- COOH adsorbed on Mo(110) precovered with 1.7 C6H6 per nm², 1.75 nm² cell: rev-vdW-DF2 minimum adsorbate–surface O–Mo distance 2.18 Å, minimum adsorbate–surface C–Mo distance 2.12 Å, r_max(O–C), adsorbate-internal bonds 1.37 Å, r(O–H) within the adsorbate 0.98 Å